First-principles data

LDA gives Ir<sub>2</sub>VTa<sub>3</sub> (Fmm2) (cell parameters taken from Ta<sub>3</sub>VCo<sub>2</sub>) a calculated energy gap of 0.0 eV. r2SCAN+rVV10 gives Cr<sub>2</sub>MnO<sub>8</sub> (P-3) (parallel (FM) spin order) a net spin moment of 0.3 Bohr magnetons per atom. HSE06 gives Cu<sub>7</sub>Rh (Fm-3m) a volume per atom of 12 Å³ per atom. PET-MAD-S 1.6 (machine-learned potential) predicts that Al<sub>2</sub>SrS<sub>4</sub> (I422) has a G<sub>VRH</sub> of 25.78 GPa, an aggregate Young's modulus Y (VRH) of 63.81 GPa, an elastic constant C<sub>11</sub> of 62.05 GPa, an elastic constant C<sub>12</sub> of 24.75 GPa, an elastic constant C<sub>13</sub> of 18.88 GPa and an elastic constant C<sub>33</sub> of 129.6 GPa. r²SCAN predicts that YCaSe<sub>2</sub> (R-3m) has a near-Fermi-level density of states (DOS, window half-width ≈ 0.2 eV) of 0.364 states/eV per atom, an average Fermi velocity of 6.350 10⁵ m/s, a G<sub>VRH</sub> of 42.38 GPa, an aggregate Young's modulus Y (VRH) of 104.9 GPa, an elastic constant C<sub>11</sub> of 120.7 GPa and an elastic constant C<sub>12</sub> of 32.93 GPa. r²SCAN predicts that Ag<sub>2</sub>Co<sub>4</sub>TaTi (P-4m2) (remark: doubtful: the cells may be in different spin or electronic states, so their differences needn't come from the stated change) has a near-Fermi-level density of states (DOS, window half-width ≈ 0.2 eV) of 0.430 states/eV per atom, a spin polarisation near the Fermi level of -73.90 % and a largest on-site spin moment of 0.869 μB. PBEsol predicts that PtCu3Al6 (P3m1) (+2.4% biaxial strain in the (0001) plane) has a near-Fermi-level density of states (DOS, window half-width ≈ 0.2 eV) of 0.267 states/eV per atom, a strain energy E<sub>s</sub> of 12.85 meV per atom and an average in-plane stress (tensile positive) of 5.393 GPa. vdW-DF3-opt2 predicts that L10 CuAu (P4/mmm) (+0.8% uniaxial strain parallel to [110]) has a near-Fermi-level density of states (DOS, window half-width ≈ 0.2 eV) of 0.303 states/eV per atom, a strain energy E<sub>s</sub> of 0.170 meV per atom and a uniaxial stress (tension positive) of 0.517 GPa. PBEsol gives Al<sub>3</sub>B<sub>2</sub>P<sub>5</sub> (I-4m2) a calculated energy gap of 0.4 eV. r2SCAN+D3(BJ) gives In<sub>3</sub>Te<sub>4</sub> (R-3m) (+3% strain along [0001], no Poisson relaxation) a near-Fermi-level density of states (DOS, window half-width ≈ 0.2 eV) of 0.190 states/eV per atom, a strain energy E<sub>s</sub> of 2.757 meV per atom and a uniaxial stress (tension positive) of 0.853 GPa. r2SCAN-L predicts that As<sub>2</sub>SeS<sub>2</sub>O<sub>2</sub> (C2/c) has a CBM effective mass of 1.23 m_e. HSE06 predicts that MgAu<sub>3</sub> (I4/mmm) (+2% strain along [001], no Poisson relaxation) has a calculated energy gap of 0.0 eV.